DFT results

Task: estimate the r2SCAN meta-GGA result for V2CuAg2BaO8 (P-1).
Answer: elastic constant (C11) 150 GPa, elastic constant (C12) 66.3 GPa, elastic constant (C13) 68.9 GPa, elastic constant (C22) 97.4 GPa, elastic constant (C23) 60.6 GPa and elastic constant (C33) 108 GPa